| Formula | Space group | Case | Functional | Remark | Result |
|---|---|---|---|---|---|
| AgHg2ScSe4 | I-42m | - | PBEsol | - | bulk modulus 54 GPa |
| NiGaAs | F-43m | - | MACE-MPA-0 (machine-learned potential) | without LO-TO splitting | top optical phonon 160 cm⁻¹ |
| TiAgZnAl | Pmmm | - | LDA | - | density of states within about 0.2 eV of the Fermi level 0.638 states/eV per atom; mean Fermi velocity 3.983 10⁵ m/s |
| ZnIn2SiN4 | I-42m | - | M06 | - | theoretical smallest direct gap 2.864 eV |
| Pt3Mg2Cu | P-3m1 | - | MACE-MPA-0 (machine-learned potential) | - | energy of formation -0.44 eV per atom |
| ScNbO4 | I41/a | - | PBEsol | - | static permittivity 39.0 |
| CsRbNa2S2 | P4mm | - | SG4 | - | lowest optical phonon at the zone centre (negative if imaginary) 57.84 cm⁻¹; mean electronic relative permittivity 3.843; long-wavelength refractive index (mean over directions) 1.960; birefringence (extraordinary less ordinary index) 0.008 |
| Al4CO4 | Cmc21 | -0.5% equibiaxial strain in (001) | r²SCAN | - | energy relative to the unstrained cell 0.502 meV/atom; mean in-plane stress, positive in tension -1.304 GPa |